{"formula": "the Σ9 (114)[1-10] symmetric tilt grain boundary in bcc Mo", "case": "pulled along its normal at 0 K with the lateral lattice held, 36-site bicrystal 4.5 Å across at its narrowest with boundaries 14 Å apart, 520 eV cutoff, strain counted from the clean bicrystal's length, tension positive", "xc": "RPBE", "σ_n at ε = 0% [GPa]": -0.3, "σ_n at ε = 3% [GPa]": 8.7, "σ_n at ε = 6% [GPa]": 16.1, "σ_n at ε = 9% [GPa]": 21.6, "σ_n at ε = 12% [GPa]": 24.8, "σ_n at ε = 12.75% [GPa]": 24.6}